RbHCl2 in I4/mcm, tetragonal
functional: r2SCAN+D4
mean clamped-ion dielectric constant: 2.431
orientationally averaged refractive index in the long-wavelength limit: 1.559
double refraction (n_e − n_o): -0.112

hexagonal Ga2S3, (11-20)-plane biaxial strain: +2%
functional: r2SCAN meta-GGA
strain energy per atom: 4.970 meV per atom
average of the two in-plane principal stresses (tension taken as positive): 1.764 GPa

Ag2ZrCl6 in R-3, rhombohedral
functional: r2SCAN+SOC
V/N: 25 Å³ per atom

TlInCl2F4 in C2/m
functional: PET-MAD-S 1.6 (machine-learned potential)
remark: without LO-TO splitting
ω_max(Γ): 484 cm-1

MgCu4Zn2Ga in P4/mmm, tetragonal
functional: r2SCAN meta-GGA
density of states within about 0.2 eV of the Fermi energy: 0.209 states/eV per atom

CaMgSe2 in R-3m, rhombohedral
functional: DFT (PBEsol)
lowest zone-center optical phonon frequency (negative if imaginary): 116.5 cm-1
mean clamped-ion dielectric constant: 6.241
average linear thermal expansion coefficient at room temperature: 15.40 10⁻⁶/K
linear thermal expansivity normal to the c-axis at room temperature: 15.70 10⁻⁶/K
linear thermal expansion coefficient parallel to the c axis at room temperature: 14.82 10⁻⁶/K
thermodynamic Grüneisen parameter γ_th at room temperature: 1.554

H2Ba2SOI2 in Cm, monoclinic
functional: r2SCAN+rVV10
V/N: 26 Å³ per atom

Ca3Zn3BiSb2H3 in R3, rhombohedral
functional: r2SCAN meta-GGA
ε_s: 22

Ge3Si3C2 in Cm, monoclinic
functional: PET-OMat-S (machine-learned potential)
E_f: 0.3 eV per atom

LaScCu2O2Te2 in P4mm, tetragonal, using the YScCu2O2Te2 cell parameters
functional: TASK
calculated direct gap E_g,dir: 1.660 eV

ZrTi2Os3 in P-3m1, trigonal
functional: PET-OMAD-S (machine-learned potential)
transverse elastic wave velocity in the polycrystal: 2.753 km/s
Debye temperature derived from elastic moduli: 368.5 K

VO2 in Pnnm, on the lattice of MnO2
functional: HSE12s
net magnetic moment μ: 0.3 Bohr magnetons per atom

BaMgTe2 in R-3m, rhombohedral
functional: DFT (PBEsol)
V/N: 33 Å³ per atom

ZrNb2N in P4/nmm
functional: MS-B86bl
E_f: -0.8 eV per atom

K2HfI6 in R-3, rhombohedral
functional: r2SCAN+D3(BJ)
direction-averaged hole mass m_h (harmonic mean): 0.601 m0

Mn4Rh4BiSb3 in P-43m, cubic
functional: SevenNet-l3i5 (machine-learned potential)
incompressibility: 93 GPa